Computed values

| crystal | symmetry | system | method | remark | result |
|---|---|---|---|---|---|
| CH3NH* → CH2NH* + H* on Ru(10-15) | - | - | rev-vdW-DF2 | - | TS C···H distance (bond cleavage) 1.49 Å; absolute value of the transition-state imaginary frequency, frozen slab 816 cm⁻¹; q_Bader(ads) at the TS -0.29 e; zero-point energy correction to the forward activation energy -0.15 eV |
| CuAl2 (copper dialuminide) | I4/mcm, #140 | Co dopant on an Al site (CoAl) | RPBE on r2SCAN geometries | not checked against measurements | E_sol(Co), μ_Co = E_bulk(Co), μ_Al = E_bulk(Al) 0.75 eV |
| Si-Cl cleavage in SiH(SiH3)2-Cl by F⁻ (halogen-etched Si cluster model, aqueous) | - | with 3 extra explicit water molecules and 1 M etchant, via an associative route | ωB97M-V/C-PCM//B3LYP-D4 | this method missed its lab check; no saddle was found, so a constrained structure stands in for it | Gibbs free energy change ΔG on going from the separated reactants to the second TS (Si–Cl scission) at 25 °C -16.2 kJ/mol |
| gaseous IrClBr3⁺ | - | singlet, cation of: tribromochloroiridium | B2GP-PLYP-D3(BJ)//ωB97X-D3(BJ) | - | E_el(S = 1) − E_el(S = 0) 0.46 eV |
| amorphous In-Ga-Zn-O (In:Ga:Zn = 3:2:1) | - | Ga atom (with a share of the trapped electrons; neighbours O at 1.87, 1.91 and 1.93 Å; nearest metal In at 2.68 Å; 1.56 Å from the defect) at an O vacancy holding one H (charge -1; as H on metal; the missing O was bonded to 3 In and 1 Ga; nearest metals Ga at 1.6 Å, In at 1.7 Å, In at 2.3 Å, In at 2.5 Å and Ga at 3.7 Å) | HSE06 on r2SCAN geometries | such values missed their lab check; a learned potential made the glass; it may ionize in a larger cell; metals trap two of the electrons, and in HSE06 such forms are almost never as stable as charge +1 | ⁷¹Ga quadrupole coupling constant (C_Q) -20.8 MHz; EFG asymmetry parameter η 0.30 |
| SiH2(NMe2)2 adsorbed on a free monolayer of MoS2 | - | not dissociated, surface concentration 0.72E14 cm-2 | RPBE-D3//r2SCAN+rVV10 | not checked against measurements | ΔE_ads (negative means binding) -0.53 eV |
| Mo native oxide, modeled as a-MoO3 with 4.1 OH/nm² | - | reaction O-H* + Hf(OtBu)4 → O-Hf(OtBu)3* + tBuOH (Hf(OtBu)4 = tetrakis(tert-butoxo)hafnium), A = 1.46 nm², P = 10 Pa | transition-state theory on rev-vdW-DF2//r2SCAN+rVV10 | not checked against measurements; a structure isn't fully relaxed; an upper limit; one patch of a glass that a learned potential made; with estimated vibrations | Arrhenius-form activation energy for release of the gaseous product from the surface at 250 °C 0.56 eV; common logarithm of k_des in s⁻¹ for the volatile product at 250 °C 8.1 |
| reaction Mo(NH3)* → Mo* + NH3* on Mo/N-terminated β-Mo2N(001) | - | - | optB88-vdW//rev-vdW-DF2 | this method puts whole depositions too far uphill; the program warned about an electronic state | reaction energy with each species adsorbed separately 0.10 eV |
| reactant complex of the gas-phase abstraction Ru(C6H6)(chd) + OH → Ru(cyclo[CH2CHCHCHCHCH])(C6H6) + H2O | - | doublet; chd: 1,3-cyclohexadiene | ωB97M-V//ωB97X-D3(BJ) | not checked against measurements | 298 K enthalpy referenced to the isolated reactants -143.5 kJ/mol |
| gaseous CClBr | - | name: bromochloromethylene | ωB97M-V//ωB97X-D3(BJ) | - | C 2p weight in the hole orbital created by vertical ionization 35 %; Br 4p weight in the hole orbital created by vertical ionization 23 %; C 2s weight in the hole orbital created by vertical ionization 22 %; Cl 3p weight in the hole orbital created by vertical ionization 17 %; r_rms of the orbital vacated on vertical ionisation 1.7 Å |
| single gas-phase pair of neutral Ca and Y atoms | - | lowest-energy state found, with respect to the isolated atoms | scalar-relativistic r2SCAN | not checked against measurements | E_int at R = 0.25 Å 8387.1 eV; E_int at R = 0.3 Å 5519.6 eV; E_int at R = 0.35 Å 3851.0 eV; E_int at R = 0.4 Å 2675.2 eV; E_int at R = 0.45 Å 1898.0 eV; E_int at R = 0.5 Å 1392.0 eV |
| 2×1-reconstructed Si(100) surface with each dimer atom capped by a single hydrogen atom | - | reaction Si-H* + SiH4 → Si-SiH3* + H2 (ligand exchange on a hydrogen-ended surface), 1.18 nm² supercell | transition-state theory on r2SCAN+rVV10 | not checked against measurements | lg(r/s⁻¹) per vacant site for reaction from the gas phase at 100 °C and 1 Torr -27.6; lg(r/s⁻¹) per vacant site for reaction from the gas phase at 200 °C and 1 Torr -21.0; lg(r/s⁻¹) per vacant site for reaction from the gas phase at 300 °C and 1 Torr -16.8; lg(r/s⁻¹) per vacant site for reaction from the gas phase at 400 °C and 1 Torr -13.7; common logarithm of the rate coefficient in s⁻¹ for reaction from the adsorbed state at T = 100 °C -20.8; common logarithm of the rate coefficient in s⁻¹ for reaction from the adsorbed state at T = 200 °C -13.9 |
| amorphous InGaZnO4 of low density (5.53 g/cm³) | - | O atom (bonded to 2 In and 1 Zn; to 2 In, 1 Ga and 1 Zn without the defect; 1.74 Å from the defect) at interstitial H (charge -1; as a hydroxyl; nearest metals In at 2.5 Å, Ga at 2.6 Å, In at 2.8 Å, In at 2.8 Å and Zn at 2.9 Å) | LAK on r2SCAN geometries | such values missed their lab check; a learned potential made the glass; it may ionize in a larger cell; metals trap two of the electrons, and in HSE06 such forms are almost never as stable as charge +1 | ¹⁷O quadrupolar coupling constant C_Q 3.10 MHz |
| cyclo[CH(O)CHCHCHCH]* + O* → cyclo[CCHCH(O)CHCH]* + OH* on Ir(211) | - | - | rev-vdW-DF2 | a much lower path may exist | TS C···H distance (bond cleavage) 1.45 Å; H-O bond length in the transition state (forming bond) 1.16 Å; absolute value of the transition-state imaginary frequency, frozen slab 1317 cm⁻¹; q_Bader(ads) at the TS -1.14 e; zero-point energy correction to the forward activation energy -0.17 eV |
| O_i in a-In-Ga-O (In:Ga = 1:5) | - | charge -2, as an oxide ion, with O bonded to Ga at 1.86 Å, Ga at 1.96 Å, Ga at 1.99 Å | r2SCAN | a learned potential made the glass | highest harmonic vibrational frequency of the defect atoms (host fixed) 640 cm⁻¹; Bader partial charge on that oxygen -1.34 e |
| amorphous HfO2 with 6.7 OH per nm² | - | tetrakis(dimethylamido)hafnium adsorbed on a full inhibitor layer of trichloro(propyl)silane (bound by Si(nPr)Cl3 + H* → SiC3H7Cl2* + HCl; 2.5 per nm²), 1.19 nm² cell | rev-vdW-DF2//r2SCAN+rVV10 | not checked against measurements; one patch of a glass that a learned potential made | molecular adsorption energy (negative if bound) -0.76 eV |
| reaction Ti(N(CH3)2)2(NH3)Cl2* → Ti(N(CH3)2)2(HCl)(NH2)Cl* on N/Ti-terminated TiN(100) | - | - | rev-vdW-DF2 | this method puts whole depositions too far uphill | reaction energy with each species adsorbed separately 1.43 eV |
| carbon-doped oxide (SiCOH) with two CH3 for every three Si (amorphous Si27C18O45H54 model) | - | reaction Si-CH3 + CH3OH → Si-OCH3 + CH4 of one molecule with one Si-CH3 bond, after the molecule has cleaved one typical 1.85 Å bond between the attacked Si center with 3 O and 1 C ligands and a leaving C connected to 3 H and 1 Si at 111, 111 and 111 degrees to that bond | r2SCAN+rVV10 | the glass is a bond-switching model | Bader charge on Si at the site of attack 3.26 e; atoms-in-molecules (AIM) net charge of the molecule's oxygen -1.41 e |
| SbF + O⁻ channel of DEA to gaseous SbOF | - | - | PBE0-D3(BJ)//ωB97X-D3(BJ) | not checked against measurements | 0 K thermochemical threshold energy 3.13 eV |
| amorphous SiO2 with 4.1 OH per nm² | - | surface Si atom (bonded to H and 3 O; 3.5 Å below the adsorbate-free surface's top heavy atom) beside reacted SiH3(NiPr2) (split into C6H16NSi (on O) and H (on Si)), coverage 0.69 per nm² | PBEsol ΔSCF on r2SCAN+rVV10 geometries | its lab check passed, but had no case like this; one small patch, and a learned potential made the glass; the surface is metastable, as it has a lower form; other products may be lower | binding energy E_b of the silicon 2p3/2 level with respect to the vacuum level of the surface without adsorbates (calibrated to one measured line) 108.03 eV; ΔE_B(Si 2p3/2) relative to the substrate line -0.56 eV |
| bare W(110) | - | reaction Hf(NMe2)4 → Hf(NMe2)3* + NMe2* (Hf(NMe2)4 = tetrakis(dimethylamido)hafnium) at a full inhibitor layer of butanal (bound by butanal → C4H7O* + ½ H2; 4.0 per nm²), less one molecule per cell,, 1.48 nm² cell, gas at 10 Pa | transition-state theory on rev-vdW-DF2//r2SCAN+rVV10 | not checked against measurements; the product can fall back, so it assumes a further step that takes 1 s; with estimated vibrations | log10(net TOF / s⁻¹) at 150 °C, without competing reactions -9.8; log10(net TOF / s⁻¹) at 250 °C, without competing reactions -11.7; log10(net TOF / s⁻¹) at 350 °C, without competing reactions -13.0 |
| CH3OH adsorbed on Si-terminated C54-TiSi2(111) | - | - | optB88-vdW//rev-vdW-DF2 | the same calculation in rev-vdW-DF2 missed its lab check | binding energy to the surface (negative if bound) -0.51 eV; formation energy (gas-phase references: CH4, H2O, H2) 0.65 eV |
| amorphous In-Zn oxide (In:Zn = 5:1) | - | In atom (bonded to 6 O at 2.13 to 2.24 Å), defect-free, quenched sample 1 | LAK on r2SCAN geometries | such values missed their lab check, which had only other elements; a learned potential made the glass | ¹¹⁵In C_Q -161 MHz |
| amorphous Ta3N5 | - | reaction Ta-N + H2O → Ta-OH + H-N of one molecule with one Ta-N bond, at one 2.17 Å bond picked as typical, with the attacked Ta bonded to 7 N, and the leaving N to 3 Ta at angles of 98° and 100° to the bond | r2SCAN+rVV10 | this method missed its lab check on reaction energies; a learned potential made the glass; other bonds change too; the search is unsure in glasses with a metal; the molecule falls apart with no barrier; the attacked bond doesn't fully break | reaction free energy (25 °C, 1 bar of each gas) -0.60 eV; reaction free energy (400 °C, 1 bar of each gas) 0.06 eV; reaction free energy (900 °C, 1 bar of each gas) 0.90 eV |